Calculated properties

[DFT-r2SCAN] Pb3SiO6 in #148: static dielectric constant κ = 68.8
[DFT-r2SCAN] Ga2Te3 (gallium(III) telluride) in #109, +1.5% biaxial strain parallel to (001), zero out-of-plane strain: static dielectric constant κ = 9.2
[DFT-r2SCAN] Cs3F2Br in #164, -1.5% (10-10) biaxial strain: static dielectric constant κ = 7.4
[DFT-r2SCAN] Mg4Si3GeN8 in P1, +2.4% uniaxial strain along [010], other dimensions held: static dielectric constant κ = 8.7
[DFT-PBEsol] Mg5SSeTe3 in #160, -0.8% [0001] uniaxial strain: static dielectric constant κ = 7.9
[DFT-PBEsol] ZnInGaTe2Se2 in C2 (remark: doubtful): static dielectric constant κ = 13.2
[r2SCAN+D3(BJ)] tetragonal scheelite BiVO4 in I41/a, +2% uniaxial strain along [001]: static dielectric constant κ = 73.4; vs experiment: unstrained BiVO4 (C2/c): static permittivity 68 (ceramic, microwave frequency)
[DFT-PBEsol] RbCsI2O6 in #6: static dielectric constant κ = 8.3
[DFT-PBEsol] Al3GaO6 in #7, +1% [010] uniaxial strain: static dielectric constant κ = 13.4
[DFT-r2SCAN] RbNaMgO2 in #15, at 5 GPa: static dielectric constant κ = 8.9
[DFT-PBEsol] Mg2SnSiN4 in #121, at 2 GPa: static dielectric constant κ = 9.4
[DFT-PBEsol] delafossite YCuO2 in R-3m, -1% uniaxial strain along [11-20]: static dielectric constant κ = 11.0
[DFT-r2SCAN] Ba2CdO3 in #15, fixed Ba2ZnO3 cell: static dielectric constant κ = 17.8
[DFT-r2SCAN] ScBiSbInO6 in R3: static dielectric constant κ = 13.4
[DFT-r2SCAN] CaAuF5 in #2: static dielectric constant κ = 6.4
[DFT-PBEsol] Al2S3 in Cc: static dielectric constant κ = 9.4